crystal; space group; case; theory; remark; result
SiH4 adsorbed on Si-terminated MnP-type RhSi(011) (axes b < a < c); -; -; rev-vdW-DF2; this method missed its lab check; adsorption energy (negative if bound) -0.42 eV
dissociation of SiH3(NSi2H6) into SiH2(NSi2H6) and H in the gas phase; -; -; B2GP-PLYP-D3(BJ)//ωB97X-D3(BJ); not checked against measurements; bond dissociation energy at 0 K 3.79 eV
zincblende SiGe; F-43m; Hg_Si, ordered alloy, lowest-energy configuration for each charge state; r²SCAN; "the spin is unsure; not checked against measurements"; "transition level above valence band (0/-1) 0.22 eV; pressure coefficient of the transition level's height above the valence band (0/-1) -1 meV/GPa; pressure coefficient of the transition level's depth below the conduction band (0/-1) -16 meV/GPa"
bilayer of PtSSe (S-Pt-Se from the bottom) on H-MoTe2 sliding from AbA BcA to AbA CaB stacking; -; anion positions in capital letters, lowest plane first, strained to remove the lattice mismatch; rev-vdW-DF2; not checked against measurements; "lattice constant 3.573 Å; change in the electrostatic potential step (vacuum above minus below) 190.6 mV; switchable 2D polarization (half the magnitude of the change in the vertical dipole per area) 0.844 pC/m"